DFT-HSE06 predicts that Al₂Ge₂O₇ (#14) has a calculated band gap of 5.46 eV.
DFT-r2SCAN predicts that Li₃Mg₄Zn₂ (#164) has a calculated band gap of 0.00 eV.
DFT-r2SCAN predicts that BiTi2O2 (I4/mmm) has a density of 7.57 g/cm³, an energy above competing phases of 185 meV/atom, a cohesive energy of 5.53 eV/atom and a states at Fermi level of 0.37 per eV per atom.
DFT-r2SCAN predicts that AsNb₂Ni (#11) has a bulk modulus of 206 GPa.
DFT-HSE06 predicts that CuGa₂LiTe₄ (#82) has a calculated least direct gap of 1.84 eV.
Boltzmann equation in r2SCAN, with O's mass set to 4 gives rock-salt SrO (Fm-3m) (temperature: 300, grain: 20, mass of: O, mass: 4.0) a share of the lattice thermal conductivity that is tunnelling between modes at 300 K by the Boltzmann equation in r2SCAN, with one element's mass changed of 0.44 %, a share of the heat-carrying phonons' scattering that is by four-phonon collisions at 300 K by the Boltzmann equation in r2SCAN, with one element's mass changed of 19.8 %, a free path beyond which half of the heat is carried at 300 K by the Boltzmann equation in r2SCAN, with one element's mass changed of 60.2 nm, a lattice thermal conductivity along a at 300 K by the Boltzmann equation in r2SCAN, with one element's mass changed of 28.75 W/(m K), a lattice thermal conductivity along b at 300 K by the Boltzmann equation in r2SCAN, with one element's mass changed of 28.75 W/(m K) and a lattice thermal conductivity along c at 300 K by the Boltzmann equation in r2SCAN, with one element's mass changed of 28.75 W/(m K).
r2SCAN+rVV10 predicts that Hg3TeS2 (Cc) (remark: without spin-orbit coupling) has a calculated band gap of 0.00 eV.
HSE06 fit to orders predicts that alpha-trimanganese tetroxide (transition: Néel) has a Curie-Weiss temperature by the fit to orders in HSE06 of -332 K. Measurements on Mn3O4 (I41/amd) find a Curie-Weiss temperature of -564 K (hausmannite, approximate Curie-Weiss fit at high temperature).